Simulation summary

a slab model of the orthorhombic Pca21 ZrO$_2$ (101) surface (free-standing, 8 cation layers) (bulk polarization along c, 1×2 supercell, OH⁻ on the positive termination and H⁺ on the negative one, each at a coverage of 3 per 74 Å² cell) was studied in r²SCAN+rVV10 (remark: not checked against measurements), where its average bond length of 2-fold coordinated O at the negative polar surface equals 1.99 Å, its mean QTAIM charge of O coordinated by 2 cations at the negative-polarization surface equals -1.25 e, its average bond length of 3-fold coordinated O at the negative polar surface equals 2.17 Å, its mean QTAIM charge of O coordinated by 3 cations at the negative-polarization surface equals -1.32 e, its mean bond distance to the cations for 2-coordinate OH on the negatively polarised face equals 2.23 Å and its mean Bader charge of μ_2-OH on the face at the negative end of the polarization equals -0.72 e.
Within LDA on r²SCAN geometries, the inclusion of four hexagonally stacked layers on (111) in BeTe in F-43m (both faces together) (remark: not checked against measurements) is found to have a fault energy per unit area of 39.6 mJ/m².
Within r²SCAN+rVV10, a top Al atom (originally bonded to 3 O) carrying 1 CF3COO (the surface has 1 H on its O atoms) on adsorbate-free α-Al$_2$O$_3$(0001) (1.37 nm² supercell) is found to have a QTAIM charge of the Al atom of 2.59 e, a total Bader charge of the ligands of -0.90 e, an outward relaxation of the Al atom of 0.41 Å, a minimum bond length of the Al atom to the surface of 1.72 Å and a number of surface atoms still bonded to the Al atom of 3.
Si at the (20-21)[1-210] symmetric tilt grain boundary in hcp Ru (one solute atom per 0.72 nm²) was studied in RPBE (remark: only its sign in r2SCAN was checked against measurements), where its Rice-Wang change in work of separation per solute atom, solute at its most stable site on either fracture surface (negative if embrittling) equals -0.78 eV.
Within DFT-r2SCAN, an O atom (bonded to 3 Ga; 3.82 Å from the defect) at interstitial H (charge -1; as H on metal; nearest metals Zn at 1.7 Å, In at 1.8 Å, In at 2.8 Å, Ga at 3.3 Å and Zn at 3.5 Å) in a-InGaZnO$_4$ cooled at a rate of 3 × 10¹² K/s (remark: not checked against measurements; a learned potential made the glass; usually not the lowest form at this charge; without the cell's charged background, about 0.2 eV higher per unit of positive charge; with the core hole its sign may differ) is found to have an initial-state contribution to the O 1s binding energy shift from the average over O atoms in the defect-free film of 0.50 eV and an initial-state contribution to the O 1s binding energy shift, referenced to the same atom with no defect present of -0.02 eV.
The reaction N-H* + TiBr4 → N-TiBr3* + HBr on amorphous Si3N4 with 4.3 NH2 and 4.3 NH per nm² (1.16 nm² cell, gas at 10 Pa) was studied in transition-state theory on optB88-vdW//r²SCAN+rVV10 (remark: r2SCAN+rVV10 missed its lab check on sticking probabilities; its edge-sharing tetrahedra may be unusually reactive; one patch of a glass that a learned potential made; the adsorbed by-product has given its proton to another atom; the saddle may be that of another motion; the slab has a lower form), where its common logarithm of the rate coefficient for the reverse process (per second) at 250 °C equals 8.6.
Within DFT-HSE06, amorphous oxide of indium, hafnium and zinc, metal atomic ratio 3:1:2 (remark: a learned potential made the glass; not checked against measurements) is found to have an average effective mass of electrons of 0.288 mₑ.
Within PBEsol ΔSCF on r²SCAN+rVV10 geometries, a C atom (bonded to 2 H and 2 C) of intact adsorbed EtCOOH on bare NiSi(010), in the setting Pnma, whose b is the shortest axis (coverage 0.89 per nm²) (remark: its lab check passed, but had no case like this; the thin slab distorts; the surface is metastable, as it has a lower form; at best metastable, as a reacted form is lower; a bond of the surface opens) is found to have a C 1s core-electron binding energy (CEBE) from E$_F$ on a scale anchored to one measured line of 284.78 eV.